{"formula": "C20H16Cl2O4S2", "sg": "P-1", "xc": "r2SCAN+rVV10", "S-site Vzz [×10²¹ V/m²]": 0.79, "electric field gradient asymmetry η at the sulfur nucleus": 0.89, "S quadrupolar coupling constant CQ (absolute value) [MHz]": 1.33, "highest-frequency S NQR line [MHz]": 0.750, "Cl-site Vzz [×10²¹ V/m²]": 34.8, "electric field gradient asymmetry η at the chlorine nucleus": 0.12}
{"formula": "C2H7ClN4S", "sg": "P21/c", "xc": "r2SCAN+rVV10", "3p-projected electron count per S site in the occupied bands": 4.4, "S 3p-band center vs. VBM (occupied states) [eV]": -1.44, "3p-projected electron count per Cl site in the occupied bands": 5.7, "Cl 3p-band center vs. VBM (occupied states) [eV]": -1.75}
{"formula": "Tl2CrNp2S6", "sg": "C2/m", "xc": "r2SCAN+rVV10", "mean Tl Bader volume [Å^3]": 31.1, "mean Cr Bader volume [Å^3]": 10.3, "mean Np Bader volume [Å^3]": 19.7, "mean S Bader volume [Å^3]": 28.4}
{"formula": "SrCaRhSi", "sg": "R3m", "xc": "r2SCAN+rVV10", "plasma energy ħω_p [eV]": 4.38, "√⟨v_F²⟩ [×10⁵ m/s]": 5.27, "electrical resistivity times electron MFP [×10⁻¹⁶ Ω m²]": 14.4, "minimum unscreened plasma frequency [eV]": 2.23, "max. plasma freq. [eV]": 5.13, "product of resistivity and electron mean free path along the most favourable axis [×10⁻¹⁶ Ω m²]": 10.9}
{"formula": "TiW3P4", "sg": "Pm", "xc": "r2SCAN", "3d-projected local density of states at the Fermi level per eV per titanium atom": 0.88, "5d-projected local density of states at the Fermi level per eV per tungsten atom": 0.78, "3p-projected local density of states at the Fermi level per eV per phosphorus atom": 0.13}
{"formula": "Pt6AlGe", "sg": "I-42m", "xc": "r2SCAN", "electronic DOS at the Fermi energy [per eV per atom]": 0.52}
{"formula": "triuranium octoxide", "sg": "Cmmm", "xc": "HSE06", "calculated minimum vertical gap between the valence and conduction bands [eV]": 2.71}
{"formula": "RbFeTaSe3", "sg": "P21/m", "xc": "r2SCAN", "cell volume per atom [Å³/atom]": 24}
{"formula": "Cu2Cr3AsS8", "sg": "R-3m", "xc": "r2SCAN", "incompressibility [GPa]": 94}
{"formula": "K2ZrNb6Cl18", "sg": "R-3", "xc": "r2SCAN", "Nb-site Vzz [×10²¹ V/m²]": -6.52, "electric field gradient asymmetry η at the niobium nucleus": 0.40, "Nb quadrupolar coupling constant CQ (absolute value) [MHz]": 50.5, "highest-frequency Nb NQR line [MHz]": 8.30}
{"formula": "La2Rh3Pt", "sg": "R-3m", "xc": "r2SCAN", "unscreened Drude plasma frequency ħω_p [eV]": 3.47, "lowest-energy plasmon [eV]": 10.60, "localized surface plasmon resonance quality factor −ε1/ε2 at 633 nm": 0.32, "solar absorptance of an opaque sample [%]": 39, "fraction of daylight transmitted by a 10-nm-thick film [%]": 21, "hyperbolic spectral bandwidth Δ(ħω) [eV]": 0.00}
{"formula": "RbDy2CuS4", "sg": "Cmcm", "xc": "r2SCAN", "electron density-of-states effective mass [m₀]": 0.87, "conduction band effective density of states Nc at 300 K [per cm³]": 2.1e+19, "ΔE to next CB [eV]": 0.00, "mh* [m₀]": 1.1, "density of states effective mass of holes [m₀]": 1.3, "effective density of states for holes at T = 300 K [per cm³]": 3.9e+19}
{"formula": "Ce5ThS6", "sg": "C2/m", "xc": "r2SCAN", "Th–S nearest-neighbor distance [Å]": 2.87, "Ce–S nearest-neighbor distance [Å]": 2.89}
{"formula": "hexagonal yttrium trihydride", "sg": "P6_3cm", "xc": "r2SCAN", "electron band mass [m₀]": 0.48}
{"formula": "NiAu6Zn2", "sg": "C2/m", "xc": "r2SCAN", "Ni-site Vzz [×10²¹ V/m²]": -1.63, "electric field gradient asymmetry η at the nickel nucleus": 0.63, "Ni quadrupolar coupling constant CQ (absolute value) [MHz]": 6.37, "highest-frequency Ni NQR line [MHz]": 3.39, "Zn-site Vzz [×10²¹ V/m²]": -0.44, "electric field gradient asymmetry η at the zinc nucleus": 0.68}
{"formula": "Y6BiSe3S2", "sg": "C2/m", "xc": "r2SCAN", "cell volume per atom [Å³/atom]": 24}
{"formula": "GaCrV3Se8", "sg": "R3m", "xc": "r2SCAN", "fully spin-polarised energy range at the top of the valence band [eV]": 0.33, "onset of opposite-spin states above the bottom of the conduction band [eV]": 0.11}
{"formula": "AcBiCr2O6", "sg": "R3", "xc": "r2SCAN+U", "mh* (ab plane) [m₀]": 3.5, "m*h,∥c [m₀]": 5.0}
{"formula": "Sc4Ga5Si2", "sg": "P2/m", "xc": "r2SCAN", "plasma energy ħω_p [eV]": 3.65, "√⟨v_F²⟩ [×10⁵ m/s]": 4.52, "electrical resistivity times electron MFP [×10⁻¹⁶ Ω m²]": 17.8, "minimum unscreened plasma frequency [eV]": 3.25, "max. plasma freq. [eV]": 4.07, "product of resistivity and electron mean free path along the most favourable axis [×10⁻¹⁶ Ω m²]": 14.8}
{"formula": "Ag2InBS4", "sg": "I-4", "xc": "r2SCAN", "electron mass m* in the basal (ab) plane [m₀]": 0.22, "electron mass parallel to the c-axis [m₀]": 0.21}
{"formula": "CaSnS3", "sg": "P2_1/c", "case": "119Sn Mössbauer spectroscopy", "xc": "r2SCAN+rVV10", "isomer shift at Sn nuclei (CaSnO3 or SnO2 standard) [mm/s]": 1.33, "ΔEQ(Sn) [mm/s]": 0.96, "Sn-site Vzz [×10²¹ V/m²]": -11.3, "electric field gradient asymmetry η at the tin nucleus": 0.37}
{"formula": "Co13Pt3", "sg": "P-6m2", "xc": "r2SCAN", "formation energy [eV per atom]": 0.0}
{"formula": "NbRhSb", "sg": "F-43m", "xc": "r2SCAN", "incompressibility [GPa]": 164}
{"formula": "Au3GaAl2", "sg": "P2_1/m", "xc": "r2SCAN", "imaginary part of the interband dielectric function at 3 eV": 17, "imaginary part of the interband dielectric function at 5 eV": 4.7}
{"formula": "Ca2Zn2Ge", "sg": "C2/m", "xc": "r2SCAN", "mean Ca Bader volume [Å^3]": 15.2, "mean Zn Bader volume [Å^3]": 25.5, "mean Ge Bader volume [Å^3]": 32.8}
{"formula": "Ce7Ni3", "sg": "P6_3mc", "xc": "r2SCAN", "Ce–Ni nearest-neighbor distance [Å]": 2.76}
{"formula": "Mg5Zn2In4", "sg": "Pbam", "xc": "r2SCAN", "ρλ product along the least favorable axis [×10⁻¹⁶ Ω m²]": 16.9}
{"formula": "HfZrCu2Ge4", "sg": "P4mm", "xc": "r2SCAN", "4s-projected electron count per Ge site in the occupied bands": 1.4, "DOS-weighted average of E − EF over occupied Ge 4s states [eV]": -8.74, "4p-projected electron count per Ge site in the occupied bands": 2.9, "DOS-weighted average of E − EF over occupied Ge 4p states [eV]": -3.21}
{"formula": "YPd", "sg": "Pnma", "xc": "r2SCAN", "electronic DOS at the Fermi energy [per eV per atom]": 0.66}
{"formula": "Hf2Ta2C3", "sg": "C2/m", "xc": "r2SCAN", "mean Hf Bader volume [Å^3]": 13.8, "mean Ta Bader volume [Å^3]": 13.6, "mean C Bader volume [Å^3]": 12.5}
{"formula": "NbMnIr2", "sg": "P4/mmm", "xc": "r2SCAN", "interband ε2 averaged over 800–2500 nm": 47}
{"formula": "ScPt5Sb", "sg": "P4/mmm", "xc": "r2SCAN", "elastic stiffness C11 [GPa]": 270, "elastic stiffness C12 [GPa]": 148, "elastic stiffness C13 [GPa]": 159, "elastic stiffness C33 [GPa]": 265, "elastic stiffness C44 [GPa]": 85.3, "elastic stiffness C66 [GPa]": 99.4}